An antimony-on-tellurium substitution in orthorhombic Cs2CuNbTe4 in Fddd was studied in the study of a defect (r2SCAN, against HSE06's band edges, with one trapped carrier's self-interaction removed), where its formation energy of the dopant with the Fermi level at midgap equals 1.09 eV.

hexagonal W8HSe16 in P-6m2 was studied in DFT (r2SCAN), where its formation energy equals -0.53 eV/atom.